Calculated properties

Compound & Space group & System & Theory & Valence band maximum below the vacuum level [eV] \\
\hline
tetragonal ZnHfN$_{2}$ & I$\bar{4}$2d & (110) facet, 5.0 Å film & HSE06 hybrid DFT & 4.33 \\
CsRbAuP & Ama2 & (010) surface, 15.2 Å film & DFT-LDA & 0.91 \\
Li2Ba2SbBi & P-6m2 & (11-20) surface, 12.3 Å film & DFT-LDA & 3.49 \\
orthorhombic Li$_{2}$SiO$_{3}$ & Cmc2$_{1}$ & (110) facet, 4.7 Å film & revTPSS & 5.59 \\
CaAl2Si2-type BaMg$_{2}$As$_{2}$ & - & (11$\bar{2}$0) facet, 8.9 Å film & HSE12s+SOC & 4.35 \\
CaSn2Te3 & P-3m1 & (11-20) surface, 11.1 Å film & DFT (PBEsol) & 4.13 \\
monoclinic In$_{2}$AlBSb$_{4}$ & Cm & (010) facet, 6.4 Å film & HSE06 hybrid DFT & 4.97 \\
rhombohedral NaYSSe & R3m & (11$\bar{2}$0) facet, 6.0 Å film & r2SCAN meta-GGA & 4.69 \\